Within r²SCAN+rVV10, a (1 1 0) slab of Ba5Bi2O2 (space group C2/m) (remark: perhaps lowered by a distortion) is found to have a surface energy of 0.52 J/m².
CuBe2GaSe4 (space group I-4) was studied in r2SCAN meta-GGA, where its average volume per atom equals 19.3 Å3/atom.
Within r2SCAN meta-GGA, Ti3AlO (space group Cmcm) is found to have a formation energy per atom of -1.39 eV/atom.
A (11-23) slab of Ni4TiGeO8 (space group R3m) was studied in r2SCAN meta-GGA (remark: may be polar), where its surface energy equals 1.24 J/m².
The (105) surface of Sr2Cu6P5 (space group I4/mmm) was studied in DFT (PBEsol), where its surface energy equals 0.78 J/m².
Within r2SCAN meta-GGA, BaAlGe5O2N7 (space group P1) is found to have a net magnetic moment μ of 0.00 μ_B/atom.
Within r2SCAN meta-GGA, a (1 0 0) slab of Th2C (space group Fd-3m) is found to have a surface energy of 1.04 J/m².
Within HSE06 hybrid DFT, TeS2 (space group R-3m) is found to have a computed Eg (direct) of 0.89 eV.
Within HSE06 hybrid DFT, PbSiTe3 (space group P-31m) is found to have a computed bandgap of 0.00 eV.
Within r2SCAN meta-GGA, LuAgGe (space group P-62m) is found to have a formation energy per atom of -0.64 eV/atom.
Ba2SeO5 (space group I4mm) was studied in r2SCAN meta-GGA, where its ρ equals 5.25 g/cc, its formation energy with respect to competing phases equals 28 meV atom⁻¹ and its cohesive energy of the solid equals 4.67 eV/atom.
Ti8C5 (space group R-3m) was studied in r2SCAN meta-GGA, where its average volume per atom equals 12.4 Å3/atom.